DFT results

DFT-HSE06 gives a magnesium–vacancy defect pair (Mg_Hf–V_O) in m-hafnium oxide (3-fold Hf-coordinated O site, mean distance 2.08 Å, total magnetic moment 0 μB for q = +2 and 1 μB for q = +1) (remark: one charge is never the lowest (negative U)) a trap level E_t − E_v (+/2+) of 1.23 eV and a trap depth E_c − E_t (+/2+) of 4.49 eV.
r2SCAN on r2SCAN+rVV10 geometries gives a substrate-free ZrO2 film with a thickness of 6 cation layers, cut parallel to the (011) plane of the polar Pca21 crystal (polar axis: c, supercell: 1×2, negative-to-positive face transfer: 1 O²⁻ per 76 Å²) (remark: not checked against measurements; the bare film is only metastable) a (E − E_bare)/N for N charge pairs placed on the film's surfaces of -2.077 eV.
r2SCAN+rVV10 predicts that the etch step *InCl2 + Cl2(g) → *InCl2-Cl + Cl (on 1 As) (Cl2 splitting its Cl-Cl bond; once the site has reacted with 2 Cl2) on adsorbate-free InAs(110) (1.57 nm^2 surface supercell) (remark: not checked against measurements; other bonds change too; the product isn't quite the equation's) has an E(product) − E(separated reactants) of -1.98 eV.
LAK on r2SCAN geometries predicts that an O atom (bonded to 1 In and 3 Ga at 1.86 to 2.31 Å) in amorphous In-Ga-Zn-O (In:Ga:Zn = 2:3:1) (quenched sample no. 8, free of defects) (remark: such values missed their lab check; a learned potential made the glass) has an oxygen-17 quadrupolar coupling C_Q of 3.11 MHz.